Simulation summary

- bare GaAs (110) substrate, surface As atom (bonded to 3 Ga, and to Si of the adsorbate; 0.4 Å below the adsorbate-free surface's top heavy atom) beside reacted SiCl4 (split into Cl3Si (on As) and Cl (on Ga)), 0.74 nm⁻² coverage: r²SCAN on r²SCAN+rVV10 geometries (remark: other products may be lower) Bader charge of As (ground state) -0.78 e, Bader charge of As (with the core hole, counting its charge) -0.92 e